{"formula": "Ta(NH3)Br(ads) → Ta(NH2)Br(ads) + H(ads) on ε-TaN(10-11) (N termination)", "xc": "harmonic transition-state theory on rev-vdW-DF2", "remark": "this method missed its lab check on barriers", "log10 of the forward rate coefficient in s⁻¹ at 200 °C": 7.7, "log10 of the forward rate coefficient in s⁻¹ at 300 °C": 8.5, "log10 of the forward rate coefficient in s⁻¹ at 400 °C": 9.0, "log10 kb (s⁻¹ per site, unit coverages) at 300 °C": -5.1}
{"formula": "rutile TiO2 with 1 Al for Ti and 1 F for O in 8 formula units", "case": "lowest arrangement found, (001) film at +2% biaxial strain, space group Cm, the ideal rutile cell's axes a ≤ b, single domain at 0 K and fixed strain", "xc": "r²SCAN+rVV10 with PBEsol's Born charges and ε∞", "remark": "this method missed its lab check; the cell is polar, so this may be a frozen ferroelectric's response; undoped rutile TiO2 comes out much too soft", "relative permittivity normal to the film between −1 and +1 MV/cm": 133, "induced out-of-plane polarisation at a field of 1 MV/cm, in the stiffer sense [μC cm⁻²]": 10.21, "out-of-plane energy storage density at 1 MV/cm (stiffer polarity) [J/cm³]": 4.63}
{"formula": "Si-terminated PtSi(011) slab (axes b < a < c) carrying adsorbed SiN", "xc": "rev-vdW-DF2", "smallest bond length between N of the adsorbate and Si of the surface [Å]": 1.70, "smallest bond length between Si of the adsorbate and Pt of the surface [Å]": 2.43, "shortest Si-Si bond length at the adsorbate/surface interface [Å]": 2.60, "adsorbate N–Si bond length [Å]": 1.67}
{"formula": "gas-phase dissociative ionization e⁻ + PdH(acac) → PdH + acac⁺ (rearranged) + 2 e⁻", "case": "acac: acetylacetonato", "xc": "ωB97M-V//ωB97X-D3(BJ)", "remark": "not checked against measurements", "Eth (thermochemical, 0 K) [eV]": 10.69}
{"formula": "MgCp2 adsorbed on fluorinated monoclinic HfO2(-111), with 18.3 F per nm²", "case": "associative (non-dissociative) adsorption at 0.76 nm⁻²", "xc": "r²SCAN+rVV10", "remark": "partly dissociated, with a bond stretched by over 18%; the surface is metastable, as it has a lower form; a bond of the surface opens", "shortest C_ads–Hf_surf bond distance [Å]": 2.30, "shortest Mg_ads–F_surf bond distance [Å]": 1.92, "largest change in d(Mg–C) from the free to the adsorbed molecule [Å]": 1.722, "maximum adsorption-induced C–C bond length change [Å]": 0.070, "largest change in d(C–H) from the free to the adsorbed molecule [Å]": 0.015}
{"formula": "an O vacancy with added 2 H near the interface of HfO2/SiO2 on Si0.75Ge0.25(001) strained to Si", "case": "0.1 Å into the amorphous SiO2 from interface 1, the upper (001) face of Si0.75Ge0.25 against SiO2", "xc": "TASK", "remark": "one site in one model; one charge is only metastable; the passivant doesn't stay bonded at the defect; the same calculation in HSE06 missed its lab check", "thermodynamic charge transition level ε(+1/0) referenced to the Si0.75Ge0.25 valence band maximum [eV]": -3.58}
{"formula": "one Ir atom on free-standing monolayer 1H-MoS2 with two neighbouring S vacancies in the upper face", "xc": "HSE06+rVV10 on r²SCAN+rVV10 geometries", "remark": "not checked against measurements; the highest hop lies on one face, not in the crossing", "penetration barrier from above, relative to the landing site [eV]": 3.48, "Ea for penetration of the sheet from below, from the landing site [eV]": 1.29}
{"formula": "interstitial H near the interface of Si3N4 on Si(001)", "case": "1.0 Å into the Si from interface 1, bonded to 1 N at charge +1, bonded to 1 Si at charge -1", "xc": "HSE06", "remark": "one site in one model; one charge is only metastable; this method missed its lab check; includes rebonding", "charge transition level above the Si VBM for 0 → +1, at the fixed geometry of the initial charge state [eV]": 0.38, "E_relax after vertical transition (0 → +1) [eV]": 0.79, "configuration coordinate displacement ΔQ for the +1/0 transition [amu^½ Å]": 5.6}
{"formula": "dissociative electron capture by gaseous IrOCl to give IrCl + O⁻", "xc": "B2GP-PLYP-D3(BJ)//ωB97X-D3(BJ)", "remark": "not checked against measurements", "Eth (thermochemical, 0 K) [eV]": 4.22}
{"formula": "splitting of chemisorbed SiH2 into adsorbed SiH and a hydrogen adatom on Si-terminated CoSi2(111)", "xc": "harmonic transition-state theory on rev-vdW-DF2", "remark": "this method missed its lab check on barriers", "log10 of the forward rate coefficient in s⁻¹ at 200 °C": 3.8, "log10 of the forward rate coefficient in s⁻¹ at 300 °C": 5.4, "log10 of the forward rate coefficient in s⁻¹ at 400 °C": 6.5, "log10 kb (s⁻¹ per site, unit coverages) at 300 °C": 3.4}
{"formula": "a-SiO2 with an OH site density of 4.1 sites/nm²", "case": "butyl(dimethylamino)dimethylsilane adsorbed, in-plane cell area 1.45 nm²", "xc": "ωB97M-V//r²SCAN+rVV10", "remark": "not checked against measurements; one patch of a glass that a learned potential made; the slab has a lower form", "adsorption energy for molecular (undissociated) adsorption, negative if favorable [eV]": -1.17}
{"formula": "gaseous HfCl2(NH3)", "case": "name: amminedichlorohafnium", "xc": "B2GP-PLYP-D3(BJ)//ωB97X-D3(BJ)", "remark": "not checked against measurements; spin-contaminated", "vertical EA [eV]": 0.49, "electron affinity E(optimized neutral) − E(optimized anion) [eV]": 0.60, "vertical photodetachment energy of the anion [eV]": 0.76}